Simulation summary

Formula	Symmetry	Functional	Formation enthalpy [eV atom⁻¹]
Li3Ag9Te2	P-3	DFT-r2SCAN	-0.35
Cl₄In₃K	R3m	r²SCAN+rVV10	-1.28
CuNdSi	P6₃/mmc	DFT-r2SCAN	-0.68
N₇Ti₉	P1̄	DFT-r2SCAN	-1.78